Calculated properties

We ran harmonic transition-state theory on RPBE//rev-vdW-DF2 on the reaction Ru(EtCp)(dmpd)* + O* → Ru(EtCp)* + CH3C(CH2)CHC(CH3)CH2O* on Ru(0001) (dmpd: 2,4-dimethylpentadienyl) (remark: an adsorbed state has a lower form, perhaps behind a barrier; the path may rise further; a lower path, on which other bonds change too, may exist; only an estimate, as no saddle converged) and found that its log10 of the forward rate constant in s⁻¹ at 200 °C, per site at unit coverages is -2.9, its log10 of the forward rate constant in s⁻¹ at 300 °C, per site at unit coverages is -0.3 and its log10 of the forward rate constant in s⁻¹ at 400 °C, per site at unit coverages is 1.5.
When HCOOH* dissociation to COOH* + H* on CO/Rh(111) with 6.0 CO species/nm² (1.01 nm² cell) is calculated with harmonic transition-state theory on RPBE//rev-vdW-DF2, the log10(k_f/s⁻¹) at 200 °C is 4.6, the log10(k_f/s⁻¹) at 300 °C is 5.8, the log10(k_f/s⁻¹) at 400 °C is 6.7 and the common logarithm of the rate constant of the back reaction in s⁻¹ per site, at 300 °C and unit coverages is 4.5.
We ran harmonic transition-state theory on RPBE//rev-vdW-DF2 on the elementary step SiHBr* + * → SiH* + Br* on Mo(321) (remark: no saddle, as the path falls straight to the products) and found that its log10(k_f/s⁻¹) at 200 °C is 10.9, its log10(k_f/s⁻¹) at 300 °C is 11.1, its log10(k_f/s⁻¹) at 400 °C is 11.3 and its common logarithm of the rate constant of the back reaction in s⁻¹ per site, at 300 °C and unit coverages is 0.9.
When the reaction HCN* → CN* + H* on Si-terminated TiSi(210) (axes b < c < a) is calculated with harmonic transition-state theory on optB88-vdW//rev-vdW-DF2 (remark: the same calculation in rev-vdW-DF2 missed its lab check on barriers), the log10(k_f/s⁻¹) at 200 °C is 3.8, the log10(k_f/s⁻¹) at 300 °C is 5.5, the log10(k_f/s⁻¹) at 400 °C is 6.7, the common logarithm of the rate constant of the back reaction in s⁻¹ per site, at 300 °C and unit coverages is 7.1 and the log10 of the fraction of gas-phase collisions with the surface that lead to reaction at 300 °C is 0.0.
We ran harmonic transition-state theory on RPBE//rev-vdW-DF2 on scission of AlH3I* into AlH2I* and H* on γ-TiAl(110) terminated by Al (remark: a bond is so stretched that an adsorbate may be little more than its pieces) and found that its log10(k_f/s⁻¹) at 200 °C is 11.5, its log10(k_f/s⁻¹) at 300 °C is 11.8, its log10(k_f/s⁻¹) at 400 °C is 12.0 and its common logarithm of the rate constant of the back reaction in s⁻¹ per site, at 300 °C and unit coverages is 10.0.
We ran harmonic transition-state theory on RPBE//rev-vdW-DF2 on CH3C* + O* -> CH2C* + OH* on W (110) and found that its log10 of the forward rate constant in s⁻¹ at 200 °C, per site at unit coverages is -6.0, its log10 of the forward rate constant in s⁻¹ at 300 °C, per site at unit coverages is -2.8, its log10 of the forward rate constant in s⁻¹ at 400 °C, per site at unit coverages is -0.6 and its common logarithm of the rate constant of the back reaction in s⁻¹ per site, at 300 °C and unit coverages is 10.3.
We ran harmonic transition-state theory on RPBE//rev-vdW-DF2 on the elementary step CF3C(O)2CHC(O)CF2O* + * → CF2C(O)CHC(CF3)(O)O* + O* on Cu(111) and found that its log10(k_f/s⁻¹) at 200 °C is -2.5, its log10(k_f/s⁻¹) at 300 °C is 0.3, its log10(k_f/s⁻¹) at 400 °C is 2.2 and its common logarithm of the rate constant of the back reaction in s⁻¹ per site, at 300 °C and unit coverages is 10.6.
We ran harmonic transition-state theory on optB88-vdW//rev-vdW-DF2 on the reaction CH3* → CH2* + H* on Al/Ni-terminated NiAl(110) precovered with 8.5 CH3 per nm² (0.94 nm² cell) (remark: the same calculation in rev-vdW-DF2 missed its lab check on clean surfaces' barriers; the layer rearranges into a higher form than its reference, and a lower one may exist) and found that its log10(k_f/s⁻¹) at 200 °C is 4.9, its log10(k_f/s⁻¹) at 300 °C is 6.4, its log10(k_f/s⁻¹) at 400 °C is 7.4 and its common logarithm of the rate constant of the back reaction in s⁻¹ per site, at 300 °C and unit coverages is 7.6.
When the dissociation of adsorbed Ti(NH3)F into adsorbed Ti(NH2)F and H on the N/Ti-terminated TiN(100) surface is calculated with harmonic transition-state theory on optB88-vdW//rev-vdW-DF2 (remark: the same calculation in rev-vdW-DF2 missed its lab check on barriers), the log10(k_f/s⁻¹) at 200 °C is 8.5, the log10(k_f/s⁻¹) at 300 °C is 9.1, the log10(k_f/s⁻¹) at 400 °C is 9.6 and the common logarithm of the rate constant of the back reaction in s⁻¹ per site, at 300 °C and unit coverages is 0.6.
We ran harmonic transition-state theory on RPBE//rev-vdW-DF2 on the reaction RuH(PF3)4* → RuH(PF3)3* + PF3* on Al-terminated RuAl(100) and found that its log10(k_f/s⁻¹) at 200 °C is -0.5, its log10(k_f/s⁻¹) at 300 °C is 1.9 and its log10(k_f/s⁻¹) at 400 °C is 3.5.
We ran harmonic transition-state theory on RPBE//rev-vdW-DF2 on the reaction NH3* → NH2* + H* on Si-terminated C54-TiSi2(111) and found that its log10(k_f/s⁻¹) at 200 °C is 3.2, its log10(k_f/s⁻¹) at 300 °C is 4.8, its log10(k_f/s⁻¹) at 400 °C is 5.9, its common logarithm of the rate constant of the back reaction in s⁻¹ per site, at 300 °C and unit coverages is 2.3 and its log10 of the fraction of gas-phase collisions with the surface that lead to reaction at 300 °C is -9.8.
When C2H4* dissociation to CH2CH* + H* on CH/Ir(111) with 7.8 CH species/nm² (1.03 nm² cell) is calculated with harmonic transition-state theory on RPBE//rev-vdW-DF2, the log10(k_f/s⁻¹) at 200 °C is 7.7, the log10(k_f/s⁻¹) at 300 °C is 8.6, the log10(k_f/s⁻¹) at 400 °C is 9.2 and the common logarithm of the rate constant of the back reaction in s⁻¹ per site, at 300 °C and unit coverages is 8.3.
When the reaction CH3* → CH2* + H* on Si-terminated NbSi2(10-12) is calculated with harmonic transition-state theory on RPBE//rev-vdW-DF2 (remark: the barrier may be too low, as DFT didn't follow the whole path), the log10(k_f/s⁻¹) at 200 °C is 4.2, the log10(k_f/s⁻¹) at 300 °C is 5.7, the log10(k_f/s⁻¹) at 400 °C is 6.8 and the common logarithm of the rate constant of the back reaction in s⁻¹ per site, at 300 °C and unit coverages is 7.3.
We ran harmonic transition-state theory on RPBE//rev-vdW-DF2 on Cl loss from cyclo[CH(SiCl2)CHCHCHCH]* to the surface, giving cyclo[CH(SiCl)CHCHCHCH]* + Cl*, on Ni/Si-terminated NiSi(111) and found that its log10(k_f/s⁻¹) at 200 °C is 13.0, its log10(k_f/s⁻¹) at 300 °C is 13.1, its log10(k_f/s⁻¹) at 400 °C is 13.1 and its common logarithm of the rate constant of the back reaction in s⁻¹ per site, at 300 °C and unit coverages is 9.7.
We ran harmonic transition-state theory on optB88-vdW//rev-vdW-DF2 on the formation of MoO(OH)Cl2* and NH* from MoO(NH)(OH)Cl2* on the Mo/N-terminated (001) facet of β-phase Mo2N (remark: the same calculation in rev-vdW-DF2 missed its lab check on barriers; a lower path, on which other bonds change too, may exist; a much lower path may exist) and found that its log10(k_f/s⁻¹) at 200 °C is -1.0, its log10(k_f/s⁻¹) at 300 °C is 1.6, its log10(k_f/s⁻¹) at 400 °C is 3.5 and its common logarithm of the rate constant of the back reaction in s⁻¹ per site, at 300 °C and unit coverages is -4.8.
We ran harmonic transition-state theory on rev-vdW-DF2 on the elementary step CH2CHC* + * → CHCHC* + H* on Ni(111) (remark: this method missed its lab check on barriers) and found that its log10(k_f/s⁻¹) at 200 °C is 8.8, its log10(k_f/s⁻¹) at 300 °C is 9.6, its log10(k_f/s⁻¹) at 400 °C is 10.1 and its common logarithm of the rate constant of the back reaction in s⁻¹ per site, at 300 °C and unit coverages is 8.2.